{"compound": "SiO2 on Si0.75Ge0.25(001) biaxially strained to the Si lattice constant", "system": "O atom (bonded to 2 Si at 1.62 to 1.66 Å with an angle of 129°; 5.2 Å from the defect's centre; 0.8 Å into the amorphous SiO2 from the interface) at interstitial H (charge 0; spin moment 1 μB; 0.9 Å into the amorphous SiO2 from the interface) in a stack", "method": "HSE06 ΔSCF", "remark": "atoms' shifts narrowly missed their lab check; one small model of the interface; the alloy is an ordered stand-in; the mean of any spin-split line", "core-level O 1s binding-energy shift (relative to the mean line inside the amorphous SiO2 without the defect) [eV]": -1.17}
{"compound": "4H-SiC", "space_group": "P63mc", "system": "Ag on Si's site, 4H polytype, charge +1, spin 1, on the hexagonal site of Si, about C1 symmetry, nucleus: Si with 4 C at 1.85 to 1.89 Å, 1.85 Å from the atom with the most spin", "method": "HSE06", "net spin on the atom (in its Voronoi cell) [electrons]": 0.011, "net s spin on the atom (in its PAW sphere) [electrons]": -0.002, "net p spin on the atom (in its PAW sphere) [electrons]": -0.005, "net d spin on the atom (in its PAW sphere) [electrons]": 0.010}
{"compound": "ScAl", "space_group": "Pm-3m", "system": "Ru on Sc's site", "method": "optB86b-vdW on r2SCAN geometries", "remark": "not checked against measurements; may not be converged with the cell's size", "solution energy (against bulk Ru and bulk Sc) [eV]": 0.59}
{"compound": "amorphous In-Ga-Zn oxide (In:Ga:Zn = 1:3:6)", "system": "Ga atom (with a share of the trapped electrons; neighbours O at 1.91, 1.93 and 1.96 Å; nearest metal Zn at 2.55 Å; 1.65 Å from the defect) at an O vacancy with one H 2.5 Å away (charge -1; as H on metal; the missing O was bonded to 1 Ga and 2 Zn; the metals nearest to the vacant site are Zn at 1.3 Å, Ga at 1.7 Å, Ga at 2.8 Å, Zn at 2.9 Å and Zn at 3.4 Å)", "method": "r2SCAN", "remark": "a learned potential made the glass; metals trap two of the electrons, and in HSE06 such forms are almost never as stable as charge +1", "gain of s electrons in the atom's sphere (relative to the same atom without the defect)": 0.11}
{"compound": "clean (10-10) surface of AlN", "system": "C atom (bonded to 2 F, and to N and Al of the surface) of intact adsorbed CF2, adsorbed at a surface density of 1.08 × 10¹⁴ per cm²", "method": "PBEsol ΔSCF on r2SCAN+rVV10 geometries", "remark": "its lab check passed, but had no case like this; at best metastable, as a reacted form is lower", "core-level C 1s binding energy (from the vacuum level of the adsorbate-free surface, calibrated to one measured line) [eV]": 293.21}
{"compound": "H interstitial near the SiO2/4H-SiC(1-100) interface", "system": "d = 1.8 Å from interface 2 into a-SiO2, bonding: 1 O (q = +1), 1 C (q = -1)", "method": "HSE06", "remark": "one site in one model; the H stays a proton, with its electrons on the stack's own atoms; not converged with the cell's size; its depth differs with its charge; this method missed its lab check", "effective correlation energy U (charge 0) [eV]": 0.02}
{"compound": "amorphous In-Zn oxide (In:Zn = 1:5)", "system": "O atom (bonded to 3 Zn; to 4 Zn without the defect; 3.89 Å from the defect) at interstitial H (charge +1; as a hydroxyl; nearest metals Zn at 2.2 Å, Zn at 2.3 Å, Zn at 2.4 Å, Zn at 2.5 Å and Zn at 2.6 Å)", "method": "LAK on r2SCAN geometries", "remark": "such values missed their lab check; a learned potential made the glass", "quadrupole coupling C_Q of ¹⁷O [MHz]": 3.04}
{"compound": "gas-phase BCl3 addition to Nb((CH3)3CN)(N(CH3)2)3 forming Nb(BCl2NC(CH3)3)(N(CH3)2)3Cl", "method": "ωB97M-V//ωB97X-D3(BJ)", "remark": "not checked against measurements; a species has a lower, rearranged form", "reaction enthalpy at 298 K [kJ/mol]": -153.2, "Gibbs energy of reaction at 100 °C and 1 bar [kJ/mol]": -77.1, "Gibbs energy of reaction at 200 °C and 1 bar [kJ/mol]": -57.2, "Gibbs energy of reaction at 300 °C and 1 bar [kJ/mol]": -37.5, "Gibbs energy of reaction at 400 °C and 1 bar [kJ/mol]": -18.1}
{"compound": "amorphous InGaO_x (In/Ga = 1/2)", "system": "O atom (bonded to 3 Ga; 3.18 Å from the defect) at an O vacancy with one H 2.7 Å away (charge -1; as H on metal; the missing O was bonded to 1 In and 2 Ga; the metals nearest to the vacant site are Ga at 0.8 Å, In at 2.3 Å, Ga at 2.8 Å, Ga at 3.2 Å and Ga at 3.5 Å)", "method": "r2SCAN", "remark": "not checked against measurements; a learned potential made the glass; metals trap two of the electrons, and in HSE06 such forms are almost never as stable as charge +1; without the cell's charged background, about 0.2 eV higher per unit of positive charge; with the core hole its sign may differ", "initial-state O 1s binding-energy shift (relative to its element's mean in the defect-free film) [eV]": 0.62, "initial-state O 1s binding-energy shift (relative to the same atom without the defect) [eV]": 0.27}
{"compound": "wurtzite AlN with Be on 4.17% of the cation sites and Ti on 4.17% of the cation sites", "system": "stress-free, one quasi-random Al44Be2Ti2N48 cell, single domain", "method": "r2SCAN+rVV10", "remark": "this method missed its lab check", "piezoelectric constant d33 [pm/V]": 5.7, "piezoelectric constant d31 [pm/V]": -2.2, "piezoelectric constant d15 [pm/V]": -2.2, "piezoelectric constant d33,f of a clamped film (along c) [pm/V]": 4.30}
{"compound": "Si32C16O48H32 supercell representing OSG (SiCOH) with one CH2 bridge per three oxygen bridges", "system": "reaction Si-O + CH3OH → Si-OCH3 + H-O of one molecule with one Si-O bond, for the bond that gave the lowest TS in the search", "method": "r2SCAN on r2SCAN+rVV10 geometries", "remark": "barely checked against measurements; the glass is a bond-switching model; probably about 0.2 eV too low, to judge by coupled cluster on molecules", "activation barrier (from the molecule's lowest state beside the bond) [eV]": 1.37}
{"compound": "gaseous C6H6", "system": "name: benzene", "method": "G0W0@ωB97X-D3(BJ)//ωB97X-D3(BJ)", "binding energy of occupied level 7 (counted from the highest, with levels of like energy grouped) [eV]": 17.6, "binding energy of occupied level 8 (counted from the highest, with levels of like energy grouped) [eV]": 19.8}
{"compound": "otherwise passivated Si(001)-(2×1):Cl surface", "system": "reaction I* + H* → HI(g) (recombinative desorption) at the two atoms of one dimer (Si-I and Si-H), simulation cell of area 2.36 nm²", "method": "rev-vdW-DF2//r2SCAN+rVV10", "remark": "r2SCAN+rVV10 missed its lab check on barriers; the saddle may be that of another motion", "activation barrier [eV]": 2.19, "reverse barrier (from the adsorbed products) [eV]": 0.12, "overall barrier (largest rise from any state to a later one, desorption included) [eV]": 2.88}
{"compound": "amorphous InZnO_x (In/Zn = 1/3)", "system": "Zn atom (neighbours O at 1.94, 1.98 and 1.99 Å; H at 1.64 Å; nearest metal Zn at 2.80 Å; 1.64 Å from the defect) at an O vacancy holding one H (charge -1; as H on metal; the missing O was bonded to 1 In and 3 Zn; nearest metals Zn at 1.9 Å, Zn at 2.0 Å, Zn at 2.1 Å, In at 2.2 Å and Zn at 3.1 Å)", "method": "LAK ΔSCF on r2SCAN geometries", "remark": "not checked against measurements; a learned potential made the glass; it may ionize in a larger cell; metals trap two of the electrons, and in HSE06 such forms are almost never as stable as charge +1; without the cell's charged background, about 0.2 eV higher per unit of positive charge", "core-level Zn 2p binding-energy shift (relative to its element's mean in the defect-free film) [eV]": 0.00}
{"compound": "Si DB backed by three Si atoms near the Si(001)/HfO2 interface", "system": "0.6 Å into the Si from interface 1, the upper (001) face of Si against HfO2, total charge 0, reaction: Si-H + H′2 → Si-H′ + HH′", "method": "HISS", "remark": "one path at one site in one model; an end point may not be fully relaxed; the same calculation in HSE06 missed its lab check", "energy of the initial state relative to the neutral passivated site alone and H2 in the gas [eV]": 0.32, "energy of the final state relative to the neutral passivated site alone and H2 in the gas [eV]": 0.42}
{"compound": "the reaction Ni(Cp)* + H* → Ni* + CpH* on Ni/Si-terminated NiSi(010) (axes b < a < c)", "method": "harmonic transition-state theory on rev-vdW-DF2", "remark": "this method missed its lab check on barriers; the surface itself rearranges; the saddle is only one stage's, and another may be higher; DFT didn't follow the whole path", "log10 of the forward rate constant in s⁻¹ (200 °C, per site at unit coverages)": 3.7, "log10 of the forward rate constant in s⁻¹ (300 °C, per site at unit coverages)": 5.3, "log10 of the forward rate constant in s⁻¹ (400 °C, per site at unit coverages)": 6.4, "log10 of the backward rate constant in s⁻¹ (300 °C, per site at unit coverages)": 4.3}
{"compound": "clean (110) surface of GaAs following HBr adsorption to a coverage of 0.7 molecules/nm²", "system": "cell area 1.35 nm²", "method": "r2SCAN+rVV10", "mean Bader charge before the modification (surface Ga bonded to 1 Br of the added atoms) [e]": 0.68, "mean Bader charge after the modification (surface Ga bonded to 1 Br of the added atoms) [e]": 0.92, "mean length of the intact back bonds to As before the modification (surface Ga bonded to 1 Br of the added atoms) [Å]": 2.416, "mean length of the intact back bonds to As after the modification (surface Ga bonded to 1 Br of the added atoms) [Å]": 2.468}
{"compound": "β-Si3N4(0001) slab capped with 6.0 OH/nm² and 6.0 NH/nm²", "system": "etch step (*N)2(*NH)Si(OH) + HF(g) + HF(g) → (*N)(*NH)SiF(OH) + *NH + HF(g) (HF breaking the Si-N back bond (to *N), with a second HF as the proton's relay), in-plane cell area of 1.50 nm²", "method": "HSE06-D3(BJ)//r2SCAN+rVV10", "remark": "not checked against measurements; the surface is metastable, as it has a lower form", "co-adsorption energy of both molecules before reaction (negative if bound) [eV]": -1.09, "reaction energy (from the separated reactants to the separated products) [eV]": 0.05, "reaction energy (from the separated reactants to the separated products, at the best site found) [eV]": -0.17, "reaction energy (from the separated reactants to the adsorbed products, before desorption) [eV]": -0.47}
{"compound": "CoAl", "space_group": "Pm-3m", "system": "uniaxial tension along [100] superimposed on a constant hydrostatic pressure of 4 GPa, other stress components relaxed, stress and strain relative to the hydrostatic state", "method": "r2SCAN", "remark": "run without spin, though a magnetic state lies lower at the highest stress; past the first instability in r2SCAN", "strain enthalpy (at 57.5% tensile strain) [meV/atom]": 981.4, "strain enthalpy (at 60% tensile strain) [meV/atom]": 1051.5, "strain enthalpy (at 62.5% tensile strain) [meV/atom]": 1121.9, "strain enthalpy (at 65% tensile strain) [meV/atom]": 1192.3, "strain enthalpy (at 67.5% tensile strain) [meV/atom]": 1262.2, "strain enthalpy (at 70% tensile strain) [meV/atom]": 1331.3}
{"compound": "pristine Mo(110)", "system": "C atom (bonded to 3 H and N; one of 6 alike) of intact adsorbed HfCp(NMe2)3, adsorbed at a surface density of 0.89 × 10¹⁴ per cm²", "method": "r2SCAN ΔSCF on r2SCAN+rVV10 geometries", "remark": "not checked against measurements; partly dissociated, with a bond stretched by over 18%; the hole is probably overscreened in this small cell; a charge-transfer final state, so the main line may lie higher", "core-level C 1s binding-energy shift (relative to C bonded to 3 H and N in gaseous HfCp(NMe2)3, after adding the adsorbate-free surface's work function) [eV]": -0.04, "final-state (screening) part of the C 1s shift (relative to C bonded to 3 H and N in gaseous HfCp(NMe2)3, after adding the adsorbate-free surface's work function) [eV]": -1.39}
{"compound": "amorphous Ga-Zn oxide (Ga:Zn = 2:1)", "system": "O atom (neighbours Ga at 1.89 Å (which has 4 O), Ga at 1.95 Å (5 O), Zn at 2.08 Å (4 O), Ga at 2.09 Å (4 O); 3.67 Å from the defect) at an O vacancy holding two H (charge 0; as two H on metals; the missing O was bonded to 2 Ga and 2 Zn; nearest metals Zn at 1.7 Å, Ga at 2.0 Å, Ga at 2.2 Å, Zn at 2.4 Å and Zn at 3.5 Å)", "method": "r2SCAN", "remark": "not checked against measurements; a learned potential made the glass; with the core hole its sign may differ", "initial-state O 1s binding-energy shift (relative to its element's mean in the defect-free film) [eV]": 0.40, "initial-state O 1s binding-energy shift (relative to the same atom without the defect) [eV]": 0.54}
{"compound": "aqueous Si-O scission with HF2⁻ as the etching species (SiF3-OSiF3 cluster for SiO2)", "system": "extra explicit waters: 3, etchant: 1 M, mechanism: associative", "method": "r2SCAN-D4/SMD//B3LYP-D4", "remark": "this method missed its lab check; rough, as its top isn't a saddle", "Gibbs energy barrier at 25 °C (largest rise from the reactants or any minimum reached first) [kJ/mol]": 17.5, "log10 of the Eyring rate per bond in s⁻¹ (25 °C, 1 mol/L of etchant)": 9.7}
{"compound": "Sn diffusion along the coincidence interface of Cu(111) with bcc Ta(110)", "system": "14:10 surface unit cells, twist angle 10.2°, in-plane strain in Ta of 3.1% and -2.7%", "method": "PBEsol", "remark": "the same calculation in r2SCAN missed its lab check; an idealized interface", "segregation energy from its most stable site in bulk Cu (negative if bound) [eV]": -0.42}
{"compound": "the product complex of the gas-phase reaction Ti(N(CH3)2)4 + SiH3NHSiH3 → Ti(N(SiH3)2)(N(CH3)2)3 + HN(CH3)2", "system": "singlet; second reactant: a molecular model of an imide bridge; surface modeled: silicon nitride", "method": "PBE0-D3(BJ)//ωB97X-D3(BJ)", "remark": "not checked against measurements", "enthalpy at 298 K relative to the separated reactants [kJ/mol]": -59.6}
{"compound": "first transition state in the aqueous oxidation of the Si-Si bond of Si(OH)3-SiH2F (a cluster model of silicon) by peracetic acid", "system": "3 further explicit waters, etchant at 1 mol/L, multistep oxidation; at this point: Si-O forms and H transfer", "method": "B3LYP-D4/C-PCM", "Si-Si distance (bond to the leaving group) [Å]": 2.348, "magnitude of the imaginary frequency [cm-1]": 478}
{"compound": "monoclinic ZrO2", "space_group": "P2_1/c", "system": "Fe_{i} diffusion, path: the lowest for long-range travel within one plane, charge 0", "method": "HSE06", "remark": "the supercell may bias an open shell's anisotropy; not checked against measurements", "lowest principal value of the saddle's elastic dipole less the ground state's orientation average (positive if it expands the crystal) [eV]": -3.0, "middle principal value of the saddle's elastic dipole less the ground state's orientation average (positive if it expands the crystal) [eV]": 15.3, "highest principal value of the saddle's elastic dipole less the ground state's orientation average (positive if it expands the crystal) [eV]": 19.3}
{"compound": "PF3 on Al/Rh-terminated RhAl(110) in the presence of preadsorbed phosphorus (7.9 × 10¹⁴ atoms/cm²)", "system": "A = 1.01 nm²", "method": "RPBE//rev-vdW-DF2", "remark": "the same calculation in rev-vdW-DF2 missed its lab check on clean surfaces; the layer has a lower arrangement that the search missed; the search may have missed a lower arrangement of the layer; it binds differently on the clean surface", "change in adsorption energy from the clean surface (positive if weaker) [eV]": 1.35}
{"compound": "cubic diamond (C)", "system": "W_{C} defect, charge 0, spin 1, about Td symmetry, nucleus: C with 4 C at 1.53 to 1.55 Å, 4.38 Å from the atom with the most spin, mean of 12 alike", "method": "DD-PBE0 on HSE06 geometries", "isotropic ¹³C hyperfine coupling a [MHz]": 1.03, "axial ¹³C hyperfine coupling b (A∥ = a + 2b) [MHz]": 0.22, "net spin on the atom (in its Voronoi cell) [electrons]": 0.001}
{"compound": "rearranged form of amorphous HfO2 with F, then modified (O replaced by 2 F: 1.7 per nm²)", "system": "recoil ejection of HfF from the surface, kick along the outward normal to the group HfF as a whole, which has 1 Hf-O and 6 Hf-F bonds to the surface and whose Hf lies 1.76 Å below the highest atom, 1.19 nm² cell at 0 K", "method": "RPBE on r2SCAN geometries", "remark": "not checked against measurements; a learned potential made the glass", "frozen-atom removal energy (to take neutral HfF far away with every atom frozen) [eV]": 18.92}
{"compound": "short-circuited Ru(0001)/Hf0.5Zr0.5O2(111)/Ru(0001) capacitor with a polar Pca2_1 film", "system": "6 cation planes thick, ordered alloy, hcp Ru strained to fit the film, abrupt single-domain model, polarization counted from cubic fluorite, with Al in place of the metal of the electrode's first plane at its top interface, at the bottom electrode", "method": "PBEsol on r2SCAN+rVV10 geometries", "remark": "the same calculation in r2SCAN+rVV10 missed its lab check; includes any change in the interface's bonding", "change in the electron barrier on polarization switching (pointing away from the electrode minus toward it) [eV]": -0.27}
{"compound": "InAl3As4", "space_group": "P-43m", "system": "Ar_{i} defect, ordered alloy", "method": "HSE06", "remark": "the carriers may be the host's own; a lower state may be missing; a charge may not be stable; this method missed its lab check", "transition level above valence band (+2/0) [eV]": 0.28, "transition level below conduction band (+2/0) [eV]": 1.87}
{"compound": "inward diffusion of B at the N-terminated ε-TaN(10-11) surface", "system": "1.2 B atoms/nm², from its most stable site up to 2.15 Å deep to that 2.15 to 4.3 Å deep", "method": "r2SCAN+rVV10 on rescaled rev-vdW-DF2 geometries", "remark": "not checked against measurements; metastable, as a structure with a displaced host atom lies over 1 eV lower; the saddle leads to a state with a displaced host atom; not the effective barrier, as the route passes a lower minimum that would trap the atom", "energy of the saddle point relative to the starting site (without zero-point energy) [eV]": 3.17}